formula; symmetry; system; theory; remark; result; experiment
zinc monoxide; -; substitutional Pd impurity at the Zn site (Pd_Zn), net spin 2 μB at charge 0 and 1 μB at charge -1; HISS; such values missed their lab check; "relaxation energy (charge 0, from the geometry of charge -1) 1.20 eV; Huang Rhys factor (charge 0, from the geometry of charge -1) 35; effective phonon energy (charge 0, along the 0/-1 configuration coordinate) 31 meV; relaxation energy (charge -1, from the geometry of charge 0) 1.05 eV; Huang Rhys factor (charge -1, from the geometry of charge 0) 42; effective phonon energy (charge -1, along the 0/-1 configuration coordinate) 22 meV"; -
bare W(110) surface; -; "reaction Mo(PhEt)2 → C16H19Mo* + H* (by C-H scission; Mo(PhEt)2 = bis(ethylbenzene)molybdenum) at a full inhibitor layer of butylphosphonic acid (bound by BuPO3H2 → PC4H10O3* + ½ H2; 5.4 per nm²), less one molecule per cell,, 1.48 nm² cell"; r2SCAN+rVV10; "an unconfirmed saddle; the reference layer relaxed to a lower form"; "reacting C-H distance at the transition state 1.69 Å; reacting H-W distance at the transition state 2.10 Å; reacting C-W distance at the transition state 2.66 Å"; -
InGaZnO4; P2/m; interstitial N, Ga and Zn ordered in rows, charge 0, C1 but nearly Cs symmetry, local vibrational mode: the 2nd highest of 2, an asymmetric Ga-N-In stretch; PBEsol at r2SCAN's lattice; its lab check passed, but had no case like this; harmonic wavenumber 734 cm-1; -
m-hafnium(IV) oxide; -; substitutional C impurity at the O site (C_O), threefold O site, charge -2, no free-carrier scattering, 1e20 defects/cm³, axes a < b < c; r2SCAN + T-matrix and Boltzmann transport; "this method missed its lab check on dopants that give free carriers; the defect's scattering is probably a little low; the host's anharmonic force constants fit less well than usual"; "lattice thermal conductivity at 300 K (along a) 11.2 W/(m K); lattice thermal conductivity at 300 K (along b) 12.5 W/(m K); lattice thermal conductivity at 300 K (perpendicular to a and b) 9.57 W/(m K)"; -
free-standing (110) film of 16 cation layers cut from zinc blende (F-43m) AlN; -; indexed on a 4.4 × 4.4 × 4.4 Å cell, bare; r2SCAN+rVV10; not checked against measurements; "mean cation Bader charge in cation layer 1 (counted from the surface, mean of both faces) 2.35 e; mean cation Bader charge in cation layer 2 (counted from the surface, mean of both faces) 2.41 e; mean cation Bader charge in cation layer 3 (counted from the surface, mean of both faces) 2.40 e; mean cation Bader charge in cation layer 4 (counted from the surface, mean of both faces) 2.41 e; mean cation Bader charge in cation layer 5 (counted from the surface, mean of both faces) 2.41 e; mean cation Bader charge in cation layer 6 (counted from the surface, mean of both faces) 2.41 e"; -
gaseous Zr(OH)⁺; -; cation of: hydroxozirconium; ωB97M-V//ωB97X-D3(BJ); -; ground-state spin multiplicity 3; -
outward diffusion of C at the Ir(111) surface; -; 1.7 C atoms/nm², from its most stable site up to 2.15 Å deep to that on the surface; BEEF-vdW on rescaled rev-vdW-DF2 geometries; -; overall barrier (without zero-point energy) 0.34 eV; -
atomic Br adsorbed on Si-terminated C54-TiSi2(111); -; -; optB88-vdW//rev-vdW-DF2; the same calculation in rev-vdW-DF2 missed its lab check on binding energies; "harmonic free energy of adsorption at 10 Pa (200 °C) -1.87 eV; harmonic free energy of adsorption at 10 Pa (300 °C) -1.67 eV; harmonic free energy of adsorption at 10 Pa (400 °C) -1.47 eV"; -
ZnO (P63mc) with Si on 1.39% of the Zn sites (5.9×10²⁰ cm⁻³); -; periodic array of neutral dopants, at the undoped r2SCAN lattice, no spin-orbit coupling; TASK on r2SCAN geometries; not checked against measurements; Fermi level above the conduction band edge (undoped host with as many electrons in jellium) 1.149 eV; -
OH-terminated amorphous Al2O3 (7.2 OH nm⁻²); -; "reaction O-H* + Mo(NtBu)2(NMe2)2 → O-Mo(NtBu)2(NMe2)* + HNMe2 (Mo(NtBu)2(NMe2)2 = bis(tert-butylimido)bis(dimethylamido)molybdenum) at a full inhibitor layer of acetylacetone (enol) (bound by Hacac + OH* → C5H7O2* + H2O; 3.6 per nm²), 1.11 nm² cell, gas at 10 Pa"; transition-state theory on rev-vdW-DF2//r2SCAN+rVV10; "not checked against measurements; a surface atom is drawn up, over an unknown barrier; an unconfirmed saddle; crowded by its periodic images; one patch of a glass that a learned potential made; the slab has a lower form; with estimated vibrations"; "log10 of the net rate per site in s⁻¹, ignoring competing reactions (150 °C) -16.5; log10 of the net rate per site in s⁻¹, ignoring competing reactions (250 °C) -14.5; log10 of the net rate per site in s⁻¹, ignoring competing reactions (350 °C) -13.0"; -
x = 1.5 composition of a-SiOₓ modeled by Si44O66; -; reaction Si-O + H2O → Si-OH + H-O of one molecule with one Si-O bond, at one 1.63 Å bond picked for a low product, with the attacked Si bonded to 4 O, and the leaving O to 2 Si at an angle of 153° to the bond; rev-vdW-DF2 on r2SCAN+rVV10 geometries; "barely checked against measurements; the glass is a bond-switching model; probably about 0.2 eV too low, to judge by coupled cluster on molecules"; "transition-state energy (relative to the free gas and the empty glass) 0.87 eV; activation barrier (from the molecule's lowest state beside the bond) 1.40 eV"; -
isolated W(ads) on biaxially strained Ru(0001) (ε = −3%, compressive); -; -; r2SCAN+rVV10; not checked against measurements; hopping diffusion barrier in the easiest direction 0.634 eV; -
rock-salt vanadium(IV) carbide; -; -; r2SCAN+rVV10//rev-vdW-DF2; not checked against measurements; formation energy -0.6 eV per atom; formation enthalpy = -24.1 kcal/mol (cubic face-centered)
dissociative attachment process e + GeFCl3 → Cl⁻ + GeFCl2 in the gas phase; -; -; CCSD(T)//ωB97X-D3(BJ); not checked against measurements; thermochemical threshold energy at 0 K 0.40 eV; -
reaction CHCHC* → C2H2* + C* on Ni/Si-terminated NiSi(010) (axes b < a < c); -; -; harmonic transition-state theory on rev-vdW-DF2; "this method missed its lab check on barriers; the barrier may be too low, as DFT didn't follow the whole path"; "log10 of the forward rate constant in s⁻¹ (200 °C) -0.5; log10 of the forward rate constant in s⁻¹ (300 °C) 1.9; log10 of the forward rate constant in s⁻¹ (400 °C) 3.6; log10 of the backward rate constant in s⁻¹ (300 °C, per site at unit coverages) 5.6"; -
gas-phase reaction Nb(CH3)3Cl2 → Nb(CH2)(CH3)Cl2 + CH4; -; -; RPBE//PBE0-D3(BJ); the same calculation in ωB97M-V missed its lab check on main-group barriers; activation enthalpy at 298 K (one step) 136.2 kJ/mol; -
gas-phase reaction GaMe3(NH2Me) → GaMe3 + MeNH2; -; -; a collision-limit estimate on ωB97M(2)//PBE0-D3(BJ); not checked against measurements; "log10 of an upper bound on the high-pressure rate constant in s⁻¹ (200 °C) 9.3; log10 of an upper bound on the high-pressure rate constant in s⁻¹ (300 °C) 10.7; log10 of an upper bound on the high-pressure rate constant in s⁻¹ (400 °C) 11.7"; -
the reaction MoO2Br2* + B* → MoO2Br* + BBr* on Mo(321); -; -; harmonic transition-state theory on rev-vdW-DF2; "this method missed its lab check on barriers; the saddle has no imaginary mode on a rigid slab; close to its periodic image, so may depend on the cell's size; the barrier may be too low, as DFT didn't follow the whole path"; "log10 of the forward rate constant in s⁻¹ (200 °C, per site at unit coverages) -2.9; log10 of the forward rate constant in s⁻¹ (300 °C, per site at unit coverages) -0.2; log10 of the forward rate constant in s⁻¹ (400 °C, per site at unit coverages) 1.7; log10 of the backward rate constant in s⁻¹ (300 °C, per site at unit coverages) 2.9"; -
the aqueous cleavage of the Sn-N bond of Sn(OH)3-NHSn(OH)3 (a cluster model of the oxidised surface of a nitride of Sn) by acid hydrolysis with H3O⁺; -; 3 further explicit waters, etchant at 1 mol/L, hydrolysis; ωB97M-V/SMD//B3LYP-D4; "this method missed its lab check; includes the metal's uptake of water; the metal may hold too few waters; forms with a further bridge, which can be much lower, were left out"; "Gibbs energy of the reactant complex relative to the separated reactants (25 °C) -97.6 kJ/mol; Gibbs energy of the product complex relative to the separated reactants (25 °C) -95.6 kJ/mol"; -
Ge(100)-(2×1):H,OH (one of each per dimer, OH at the same end of every dimer in a row); -; band of the O-H stretch of OH bonded to Ge (2 modes per cell) at the reacting site after the step O-H* + MoO2Cl2 → O-MoO2Cl* + HCl, 1.3 nm² cell; PBEsol; "not checked against measurements; the product may have lower forms"; infrared intensity (per cell, field normal to the surface) 53 km/mol; -
gas-phase reaction InH2(OEt) → InH3 + MeCHO; -; -; ωB97M-V//PBE0-D3(BJ); not checked against measurements; "reaction enthalpy at 298 K 95.2 kJ/mol; Gibbs energy of reaction at 298 K and 1 bar 54 kJ/mol; Gibbs energy of reaction at 500 K and 1 bar 24 kJ/mol; Gibbs energy of reaction at 700 K and 1 bar -5 kJ/mol"; -
gaseous AlBr3(NCMe)⁺; -; doublet, cation of: (acetonitrile)tribromoaluminium; ωB97X-D3(BJ); -; "Hirshfeld charge on the Al atom 0.46 e; least positive Hirshfeld charge on one Br atom -0.09 e; most positive Hirshfeld charge on one Br atom 0.10 e; Hirshfeld charge on the acetonitrile ligand 0.43 e; Hirshfeld spin population on the Al atom 0.01; lowest Hirshfeld spin population on one Br atom 0.00"; -
ruthenium monoaluminide; Pm-3m; [1-11] step on the (110) surface, unreconstructed, one layer high, from the vicinal (3 2 -1) surface with terraces 6.1 Å wide; PBEsol; -; "lowering of the step energy by relaxation (per period) 199 meV; number of missing neighbours per period (within 3.09 Å, beyond the terraces') 4; step period 5.16 Å; step height 2.11 Å"; -
gas-phase dissociative ionization e⁻ + RhCp(CO)(N2) → RhCp(CO)⁺ + N2 + 2 e⁻; -; -; r2SCAN-D4//ωB97X-D3(BJ); not checked against measurements; thermochemical threshold energy at 0 K 8.13 eV; -